Computed values

## wurtzite CoO(0001) with 5.7 bridging OH per nm² (a model of cobalt's native oxide), reaction [C4H9O3P]H* + Hf(NMe2)4 → [C4H9O3P]Hf(NMe2)3* + HNMe2 (Hf(NMe2)4 = tetrakis(dimethylamido)hafnium) at a full inhibitor layer of butylphosphonic acid (bound by BuPO3H2 → PC4H10O3* + H*; 2.8 per nm²), 1.40 nm² cell, gas at 10 Pa
transition-state theory on HSE06-D3(BJ)//r2SCAN+rVV10 results
remark: not checked against measurements; a chelated product may be lower; a surface atom is drawn up, over an unknown barrier; an upper limit; with estimated vibrations
Arrhenius activation energy for desorption of the gaseous product at 250 °C: 0.57 eV
log10 k in s⁻¹ for the product desorption step at 250 °C: 11.3

## a-HfO<sub>2</sub> with an OH site density of 6.7 sites/nm², reaction O-[C4H12NSi]* + Hf(NEtMe)4 → O-Hf(NEtMe)3* + [C4H12NSi]NEtMe (Hf(NEtMe)4 = tetrakis(ethylmethylamido)hafnium) at a full inhibitor layer of bis(dimethylamino)dimethylsilane (bound by SiMe2(NMe2)2 + H* → SiC4H12N* + C2H7N; 1.7 per nm²), surface cell area 1.19 nm², p = 10 Pa
transition-state theory on HSE06-D3(BJ)//r2SCAN+rVV10 results
remark: not checked against measurements; a higher saddle may lie on the way; from a constrained structure, not a true saddle; one patch of a glass that a learned potential made; other bonds change too; the true top may be higher; with estimated vibrations
log10 of the net rate per site in s⁻¹ at 150 °C, ignoring competing reactions: -17.6
log10 of the net rate per site in s⁻¹ at 250 °C, ignoring competing reactions: -15.3
log10 of the net rate per site in s⁻¹ at 350 °C, ignoring competing reactions: -13.7

## bare Cu(111), reaction AlH3(NMe3) → AlH3* + NMe3* (AlH3(NMe3) = trihydrido(trimethylamine)aluminium) at a full inhibitor layer of butanethiol (bound by BuSH → C4H9S* + ½ H2; 6.1 per nm²), 1.48 nm² cell
r2SCAN+rVV10 results
remark: not checked against measurements; a higher saddle may lie on the way; an unconfirmed saddle; includes a rearrangement of the surface; other bonds change too; the inhibitors move aside, over an unknown barrier
ΔE‡ relative to the separated reactants: 1.90 eV
E<sub>TS</sub> − E<sub>IS</sub>, with the adsorbed state as initial state (IS): 2.15 eV
inhibitor-induced shift in transition-state energy (inhibited minus uninhibited surface, each at its best site): 3.08 eV

## clean tungsten (110) surface, trimethylaluminium adsorbed on a full inhibitor layer of butanethiol (bound by BuSH → C4H9S* + ½ H2; 6.1 per nm²), less one molecule per cell,, supercell area of 1.48 nm²
optB88-vdW//r2SCAN+rVV10 results
remark: not checked against measurements; the reference layer relaxed to a lower form
molecular adsorption energy, E(surface + molecule) − E(surface) − E(molecule): -0.55 eV

## disordered RuO<sub>2</sub>/Ru(0001) with 3.8 OH nm⁻², a stand-in for ruthenium's native oxide, reaction [C4H9S]* + MoCl5 → Cl* + [C4H9S]MoCl4 at a full inhibitor layer of butanethiol (bound by BuSH + OH* → C4H9S* + H2O; 3.8 per nm²), supercell area of 1.57 nm²
optB88-vdW//r2SCAN+rVV10 results
remark: not checked against measurements; its electronic state is in doubt; one patch of a glass that a learned potential made
ΔE<sub>rxn</sub> (separated reactants → adsorbed products): -1.50 eV
reaction energy from the separated reactants to the separated products: 0.47 eV

## a-SiO<sub>2</sub> with an OH site density of 4.1 sites/nm², tetrakis(dimethylamido)hafnium adsorbed on a full inhibitor layer of (dimethylamino)dimethyl(octyl)silane (bound by SiMe2(nOct)(NMe2) + H* → SiC10H23* + C2H7N; 2.8 per nm²), supercell area of 1.45 nm²
transition-state theory on HSE06-D3(BJ)//r2SCAN+rVV10 results
remark: not checked against measurements; one patch of a glass that a learned potential made; the slab has a lower form; with estimated vibrations
Arrhenius activation energy E<sub>a</sub>,des for desorption of the intact molecule, T = 250 °C: 0.88 eV
log10 of the rate coefficient for molecular desorption in s⁻¹ at 150 °C: 8.5
log10 of the rate coefficient for molecular desorption in s⁻¹ at 250 °C: 10.6
log10 of the rate coefficient for molecular desorption in s⁻¹ at 350 °C: 11.9

## distorted bare cubic TaN(100) surface, reaction Ru(EtCp)2 → Ru(EtCp)* + EtCp* (Ru(EtCp)2 = bis(ethylcyclopentadienyl)ruthenium), supercell area of 1.54 nm²
optB88-vdW//r2SCAN+rVV10 results
remark: not checked against measurements; a structure isn't fully relaxed; its electronic state is in doubt; the ideal slab's distortion is peculiar to this cell
reaction energy to the adsorbed products relative to the separated reactants (annealed surface): -2.34 eV

## bare amorphous Al<sub>2</sub>O<sub>3</sub> surface, reaction [C6H5N]H* + Ru(EtCp)2 → [C6H5N]Ru(EtCp)* + EtCpH (Ru(EtCp)2 = bis(ethylcyclopentadienyl)ruthenium) at a full inhibitor layer of aniline (bound by aniline → C6H6N* + H*; 2.7 per nm²), less one molecule per cell,, surface cell area 1.11 nm², p = 10 Pa
transition-state theory on optB88-vdW//r2SCAN+rVV10 results
remark: not checked against measurements; crowded by its periodic images; one patch of a glass that a learned potential made; with estimated vibrations
Arrhenius activation energy E<sub>a</sub> with the adsorbed state as initial state, T = 250 °C: 3.66 eV
log10 of the rate constant from the adsorbed state in s⁻¹ at 250 °C: -21.6